Calculated properties

We ran PBEsol+D3(BJ) on ordered Al0.75In0.25N in Pm-3m (at 9 GPa) (remark: doubtful) and found that its harmonic mean of the directional hole effective masses is 0.388 m_e.